- Zr (P63/mmc), Nb migration by the vacancy mechanism, on Zr's site, paired with a vacancy of Zr: r2SCAN Nb magnetic moment at the saddle point 0 μB, relaxation volume at the saddle point -17.9 Å³, shortest Nb-Zr interatomic distance at the saddle point 2.72 Å
- NiAl (Pm-3m), Nb migration by the vacancy mechanism, on Ni's site, paired with a vacancy of Ni: r2SCAN Nb magnetic moment at the saddle point 0 μB, relaxation volume at the saddle point 15.8 Å³, shortest Nb-Al interatomic distance at the saddle point 2.57 Å, shortest Nb-Ni interatomic distance at the saddle point 2.80 Å